First-principles data

| crystal | space group | method | bulk modulus [GPa] |
|---|---|---|---|
| Ag5Zn6 | Immm | r2SCAN | 95 |
| ZrSnSe3 | Pnma, #62 | r²SCAN+rVV10 | 28 |
| Ti2VZn | P4/mmm, #123 | r2SCAN | 121 |
| TaIr | Pmma | r2SCAN | 292 |
| K2HgS2 | Pbcm, #57 | r²SCAN+rVV10 | 20 |
| Ba4O3F2 | C2/m, #12 | r2SCAN | 52 |
| AgBS2O8 | P4/ncc, #130 | r2SCAN | 40 |
| C20H17N3O3 | P1, #1 | r²SCAN+rVV10 | 14 |
| Mg8PtIn2 | Immm | r2SCAN | 48 |
| SrIrIn5 | P4/mmm, #123 | r2SCAN | 63 |
| C10H12CuN2O8S2 | P21/c | r²SCAN+rVV10 | 24 |
| AgCuOS | P2_1/m, #11 | r2SCAN | 79 |